Calculated properties

Task: estimate the r2SCAN+U result for SrMn(SeO3)2 (space group P2_1/c).
Answer: elastic modulus c11 64.1 GPa, elastic modulus c12 16.5 GPa, elastic modulus c13 21.1 GPa, elastic modulus c22 57.7 GPa, elastic modulus c23 27.3 GPa and elastic modulus c33 72.8 GPa

Task: estimate the r2SCAN shifted to the HSE06 gap result for Tm4Zr3O12 (space group P-1).
Answer: static refractive index n(0) 1.98, optical permittivity ε_opt 3.93, index of refraction at 589 nm 2.01, birefringence in the long-wavelength limit 0.045, Δn at 589 nm 0.048 and Abbe number 45

Q: What does r2SCAN+rVV10 give for LiPdPaTe3 (space group P2_1/m)?
A: The bulk modulus B0 is 33 GPa.

Task: estimate the DFT-r2SCAN result for Zr2Cr4Si5 (space group Ibam).
Answer: elastic modulus c44 99.7 GPa, elastic modulus c55 74.5 GPa and elastic modulus c66 126 GPa

Task: estimate the r2SCAN+rVV10 result for LaInAs (space group P4/nmm) (remark: metallic, and in good metals electrons carry most of the heat).
Answer: ratio of bulk to shear moduli (K/G) 2.08, longitudinal sound velocity 3.97 km s⁻¹, transverse speed of sound 2.15 km s⁻¹, Debye sound velocity vD 2.40 km s⁻¹, θ_Debye 234 K and minimum lattice thermal conductivity 0.50 W/m-K

Task: estimate the DFT-r2SCAN result for CaIr6Ga12 (space group R-3m).
Answer: R at λ = 450 nm 47 %, R at λ = 550 nm 47 %, R at λ = 633 nm 48 % and R at λ = 650 nm 48 %

Q: What does DFT-r2SCAN give for Ba2Zn2Sn (space group Cmmm)?
A: The atomic volume is 31.2 A^3/atom.

Experiment gives CaSO4 (orthorhombic, Cmcm) a density of 2.96 g/cm³ (298 K).
Task: estimate the DFT-r2SCAN result for barite-type CaSO4 (space group Pnma).
Answer: density 3.20 g cm⁻³